DFT results

At the r²SCAN on HSE06 geometries level, Be incorporated on the Al sublattice (Be$_\text{Al}$) in alpha-alumina (R$\bar{3}$c) (charge +2, spin 3/2, about C3 symmetry) shows a combined contribution of all aluminum atoms to the net spin magnetisation of -0.06 electrons, a combined contribution of all beryllium atoms to the net spin magnetisation of -0.01 electrons and a combined contribution of all oxygen atoms to the net spin magnetisation of 3.06 electrons. At the DD-PBE0 on HSE06 geometries level, a H–Ge defect pair (H$_\text{i}$–Ge$_\text{Al}$) in wurtzite aluminum nitride (charge +1, spin 1/2, about Cs symmetry) (remark: this charge is never the stable one) shows a combined contribution of all aluminum atoms to the net spin magnetisation of 0.07 electrons, a combined contribution of all germanium atoms to the net spin magnetisation of 0.00 electrons, a combined contribution of all hydrogen atoms to the net spin magnetisation of 0.54 electrons and a combined contribution of all nitrogen atoms to the net spin magnetisation of 0.39 electrons.